DFT (r2SCAN) predicts that Ba2ZrTaS6 (P21/c) has a number of electrons in occupied 5p states per Ba atom of 6.0, a Ba 5p-band center vs. EF (occupied states) of -13.65 eV, a number of electrons in occupied 4d states per Zr atom of 2.8, a number of electrons in occupied 5d states per Ta atom of 3.7, a number of electrons in occupied 3p states per S atom of 4.9 and a S 3p-band center vs. EF (occupied states) of -3.70 eV.

DFT (r2SCAN) gives TaRuGe (Ima2) a number of electrons in occupied 4p states per Ge atom of 2.9 and a Ge 4p-band center vs. EF (occupied states) of -4.56 eV.

DFT (r2SCAN) predicts that Sc₃Sb₂ (Pnma, orthorhombic) has a number of electrons in occupied 3d states per Sc atom of 1.9, a Sc 3d-band center vs. EF (occupied states) of -1.75 eV, a number of electrons in occupied 5s states per Sb atom of 1.6, a Sb 5s-band center vs. EF (occupied states) of -9.87 eV, a number of electrons in occupied 5p states per Sb atom of 4.0 and a Sb 5p-band center vs. EF (occupied states) of -3.07 eV.

DFT (r2SCAN) gives Ga₂In₅ (P1̄, triclinic) a number of electrons in occupied 5s states per In atom of 1.2, an In 5s-band center vs. EF (occupied states) of -4.71 eV, a number of electrons in occupied 5p states per In atom of 1.7, an In 5p-band center vs. EF (occupied states) of -3.52 eV, a number of electrons in occupied 4s states per Ga atom of 1.2 and a Ga 4s-band center vs. EF (occupied states) of -5.87 eV.

DFT (r2SCAN) predicts that YAg6Al4 (P-6m2) has a number of electrons in occupied 4d states per Y atom of 2.2, an Y 4d-band center vs. EF (occupied states) of -1.77 eV, a number of electrons in occupied 4d states per Ag atom of 9.7, an Ag 4d-band center vs. EF (occupied states) of -5.60 eV, a number of electrons in occupied 3p states per Al atom of 2.5 and an Al 3p-band center vs. EF (occupied states) of -3.26 eV.

DFT (r2SCAN) gives Sc3Cu4Ga7 (C2/m) a number of electrons in occupied 4p states per Ga atom of 2.5 and a Ga 4p-band center vs. EF (occupied states) of -3.55 eV.

DFT (r2SCAN) predicts that Rh₂ReTi₃ (P4/mmm, tetragonal) has a number of electrons in occupied 3d states per Ti atom of 2.8, a Ti 3d-band center vs. EF (occupied states) of -2.72 eV, a number of electrons in occupied 5d states per Re atom of 6.1, a Re 5d-band center vs. EF (occupied states) of -2.63 eV, a number of electrons in occupied 4d states per Rh atom of 8.3 and a Rh 4d-band center vs. EF (occupied states) of -3.58 eV.

DFT (r2SCAN) gives CuLaON (P4/nmm, tetragonal) a number of electrons in occupied 2p states per O atom of 4.6, an O 2p-band center vs. EF (occupied states) of -3.99 eV, a number of electrons in occupied 2p states per N atom of 4.3 and a N 2p-band center vs. EF (occupied states) of -3.34 eV.

r2SCAN+rVV10 predicts that RbCoOSe (P21) has a number of electrons in occupied 4p states per Se atom of 4.7 and an occupied Se 4p band centre relative to the VBM of -2.46 eV.

DFT (r2SCAN) gives Pd₂Se₃ (R3̄c, rhombohedral) a number of electrons in occupied 4d states per Pd atom of 8.8, a Pd 4d-band center vs. EF (occupied states) of -3.61 eV, a number of electrons in occupied 4p states per Se atom of 4.3 and a Se 4p-band center vs. EF (occupied states) of -3.57 eV.

DFT (r2SCAN) gives TaO2 (Pbca) a number of electrons in occupied 5d states per Ta atom of 2.7, a Ta 5d-band center vs. EF (occupied states) of -4.91 eV, a number of electrons in occupied 2p states per O atom of 4.9 and an O 2p-band center vs. EF (occupied states) of -5.62 eV.

DFT (r2SCAN) gives AlBiSr₂O₆ (P2₁/c, monoclinic) a number of electrons in occupied 2p states per O atom of 5.2 and an occupied O 2p band centre relative to the VBM of -1.85 eV.

DFT (r2SCAN) predicts that CsAlP2O7 (P21/c) has a number of electrons in occupied 2p states per O atom of 5.1 and an occupied O 2p band centre relative to the VBM of -3.02 eV.

r2SCAN+rVV10 predicts that KSc(C2O4)2·2H2O (P6222) has a number of electrons in occupied 3p states per K atom of 6.0, an occupied K 3p band centre relative to the VBM of -10.20 eV, a number of electrons in occupied 3d states per Sc atom of 1.1, an occupied Sc 3d band centre relative to the VBM of -3.26 eV, a number of electrons in occupied 1s states per H atom of 0.4 and an occupied H 1s band centre relative to the VBM of -5.89 eV.

DFT (r2SCAN) gives CoCaC₂ (Cc, monoclinic) a number of electrons in occupied 3d states per Co atom of 7.8, a Co 3d-band center vs. EF (occupied states) of -2.11 eV, a number of electrons in occupied 2p states per C atom of 3.5 and a C 2p-band center vs. EF (occupied states) of -4.85 eV.

DFT (r2SCAN) gives Al₆Pt₅Sr₃ (Pmmn, orthorhombic) a number of electrons in occupied 5d states per Pt atom of 9.2, a Pt 5d-band center vs. EF (occupied states) of -3.67 eV, a number of electrons in occupied 3p states per Al atom of 2.2 and an Al 3p-band center vs. EF (occupied states) of -3.42 eV.

DFT (r2SCAN) predicts that Ga₂Pt₄MgY (R3̄m, rhombohedral) has a number of electrons in occupied 4d states per Y atom of 1.9, an Y 4d-band center vs. EF (occupied states) of -2.59 eV, a number of electrons in occupied 5d states per Pt atom of 9.1, a Pt 5d-band center vs. EF (occupied states) of -3.49 eV, a number of electrons in occupied 4s states per Ga atom of 1.2 and a Ga 4s-band center vs. EF (occupied states) of -7.38 eV.

DFT (r2SCAN) gives Ca4Pd4As3 (C2/c) a number of electrons in occupied 4d states per Pd atom of 9.5, a Pd 4d-band center vs. EF (occupied states) of -3.13 eV, a number of electrons in occupied 4s states per As atom of 1.7, an As 4s-band center vs. EF (occupied states) of -11.40 eV, a number of electrons in occupied 4p states per As atom of 4.3 and an As 4p-band center vs. EF (occupied states) of -3.28 eV.

DFT (r2SCAN) predicts that Ga₂CuRh (Cmme, orthorhombic) has a number of electrons in occupied 4d states per Rh atom of 8.4, a Rh 4d-band center vs. EF (occupied states) of -3.32 eV, a number of electrons in occupied 3d states per Cu atom of 9.7, a Cu 3d-band center vs. EF (occupied states) of -3.80 eV, a number of electrons in occupied 4s states per Ga atom of 1.1 and a Ga 4s-band center vs. EF (occupied states) of -7.69 eV.

r2SCAN+rVV10 predicts that C₁₈F₁₆ (P1̄, triclinic) has a number of electrons in occupied 2p states per C atom of 2.3, an occupied C 2p band centre relative to the VBM of -5.73 eV, a number of electrons in occupied 2p states per F atom of 5.2 and an occupied F 2p band centre relative to the VBM of -5.91 eV.

DFT (r2SCAN) gives SrZnOTe (P212121) a number of electrons in occupied 3d states per Zn atom of 9.9, an occupied Zn 3d band centre relative to the VBM of -6.08 eV, a number of electrons in occupied 2p states per O atom of 5.4, an occupied O 2p band centre relative to the VBM of -2.81 eV, a number of electrons in occupied 5s states per Te atom of 1.9 and an occupied Te 5s band centre relative to the VBM of -10.17 eV.

DFT (r2SCAN) predicts that Pt₂BaGe₂ (Cmcm, orthorhombic) has a number of electrons in occupied 4p states per Ge atom of 3.0 and a Ge 4p-band center vs. EF (occupied states) of -3.35 eV.

DFT (r2SCAN) predicts that Cu₃LaBa₂O₇ (P4mm, tetragonal) has a number of electrons in occupied 5p states per Ba atom of 5.9, a Ba 5p-band center vs. EF (occupied states) of -11.06 eV, a number of electrons in occupied 5d states per La atom of 1.2, a La 5d-band center vs. EF (occupied states) of -3.52 eV, a number of electrons in occupied 4f states per La atom of 0.3 and a La 4f-band center vs. EF (occupied states) of -2.28 eV.

r2SCAN+rVV10 predicts that Hg₂SeS (I4̄2d, tetragonal) has a number of electrons in occupied 5d states per Hg atom of 10, a Hg 5d-band center vs. EF (occupied states) of -6.64 eV, a number of electrons in occupied 4p states per Se atom of 5.0, a Se 4p-band center vs. EF (occupied states) of -2.53 eV, a number of electrons in occupied 3p states per S atom of 5.0 and a S 3p-band center vs. EF (occupied states) of -2.97 eV.